According to PET-OMAD-S (machine-learned potential), Al6P5As in C2, no. 5 has a formation energy of -0.54 eV/atom.
According to r2SCAN meta-GGA, Zn2SSe in Pmc21, no. 26 has a formation energy of -0.90 eV/atom.
At the rVV10 level, a two-dimensional structure of WMoS2Te2 in Pm, no. 6 (layer count 1) shows a formation energy of -0.40 eV/atom.
At the r2SCAN meta-GGA level, ScIrGa in Pnma, no. 62 shows a formation energy of -0.94 eV/atom.
At the HSE06 hybrid DFT level, K2NiCl5 in I4mm, no. 107 shows a formation energy of -1.44 eV/atom.
At the BEEF-vdW level, NbTe4 in P4/mcc, no. 124 shows a formation energy of -0.29 eV/atom.
At the SCAN+rVV10 level, BaAuBiSe3 in P21/m, no. 11 (remark: doubtful: it includes the strain energy of another functional's geometry) shows a formation energy of -0.87 eV/atom.
At the HSE06 hybrid DFT level, LaY5PSb5 in Cm, no. 8 (remark: doubtful: it includes the strain energy of another functional's geometry) shows a formation energy of -1.46 eV/atom.
According to r2SCAN meta-GGA, Ca2AgGaSe4 in I-42m, no. 121 has a formation energy of -1.24 eV/atom.
According to PET-OMAD-S (machine-learned potential), Sn2GeTe2Se2 in C2/m, no. 12 has a formation energy of -0.22 eV/atom.
According to DFT (PBEsol), ZnCdSn2O6 in R3, no. 146 has a formation energy of -1.53 eV/atom.
At the HSE06 hybrid DFT level, Ti3CN2 in Cmcm, no. 63 (remark: doubtful: it includes the strain energy of another functional's geometry) shows a formation energy of -1.61 eV/atom.
At the TM level, TiZnGa in P-6m2, no. 187 (remark: doubtful: it includes the strain energy of another functional's geometry) shows a formation energy of -0.41 eV/atom.
At the vdW-DF-C09 level, BaSbO3 in R-3, no. 148 shows a formation energy of -2.33 eV/atom.
According to AM05, Cu6BiSbTe8 in Amm2, no. 38 (remark: doubtful: it includes the strain energy of another functional's geometry) has a formation energy of -0.03 eV/atom.
At the HSE06 hybrid DFT level, RbVCl6 in C2/m, no. 12 (remark: doubtful: it includes the strain energy of another functional's geometry) shows a formation energy of -1.28 eV/atom.